HfO2(-111) (monoclinic, fluorinated, F coverage 18.3 nm⁻²), surface Hf atom (bonded to 4 F and 4 O; 2.2 Å below the adsorbate-free surface's top heavy atom) beside intact adsorbed BuSH, coverage 0.76 per nm²; r²SCAN ΔSCF on r²SCAN+rVV10 geometries (remark: its lab check passed, but had no case like this; the surface is metastable, as it has a lower form; its calibration, in a metal, may not carry over; a bond of the surface opens; less sure for a transition metal in a compound); Hf 4f7/2 core ionization energy (relative to the vacuum level of the surface with no adsorbate, calibrated using one experimental peak): 24.76 eV